With r2SCAN+rVV10, we obtain for monoclinic CsTaSBr4 (C2, no. 5) an E_f of -1.38 eV/atom.

With DFT-r2SCAN, we obtain for monoclinic Sr2Pd6InGe (C2/m, no. 12) a Re(ε) at 633 nm of 1.8 and an imaginary part of the dielectric constant at a wavelength of 633 nm of 17.

Calculations on monoclinic LaTiTa3O11 (C2, no. 5) with DFT-r2SCAN yield a distance between the nearest titanium and oxygen atoms of 1.85 Å, a distance between the nearest tantalum and oxygen atoms of 1.90 Å and a distance between the nearest lanthanum and oxygen atoms of 2.43 Å.

Calculations on triclinic C26H36N2O12Zn3 (P-1, no. 2) with r2SCAN+rVV10 yield a number of electrons in occupied 2p states per N atom of 3.7, a normalized first moment of the occupied N 2p projected density of states about the VBM of -4.46 eV, a number of electrons in occupied 1s states per H atom of 0.7, a normalized first moment of the occupied H 1s projected density of states about the VBM of -4.62 eV, a number of electrons in occupied 3d states per Zn atom of 9.9 and a normalized first moment of the occupied Zn 3d projected density of states about the VBM of -4.12 eV.

With DFT-r2SCAN, we obtain for orthorhombic ordered Rb0.25K0.75F (Cmmm, no. 65) a principal component of the electric field gradient at the rubidium site of 1.20 ×10²¹ V/m², an EFG asymmetry (Rb) of 0.93, a Rb quadrupolar coupling constant CQ (absolute value) of 3.88 MHz and a highest NQR transition frequency for Rb of 2.20 MHz.

Calculations on orthorhombic Mg5Rh6Sb (Immm, no. 71) with DFT-r2SCAN yield a Drude plasma energy ħΩ_p of 4.83 eV, a root-mean-square Fermi velocity of 6.61 ×10⁵ m/s, a figure of merit ρ0λ of 14.4 ×10⁻¹⁶ Ω m², a smallest intraband plasma frequency of 4.60 eV, a ħω_p (max) of 4.99 eV and a best-axis ρλ of 13.4 ×10⁻¹⁶ Ω m².

With r2SCAN+rVV10, we obtain for orthorhombic Cs2LiInAs2 (Ibam, no. 72) an E_f of -0.72 eV/atom.

With r2SCAN+rVV10, we obtain for monoclinic C7H15N3O5 (P2_1, no. 4) a number of electrons in occupied 2p states per N atom of 3.8 and a normalized first moment of the occupied N 2p projected density of states about the VBM of -5.56 eV.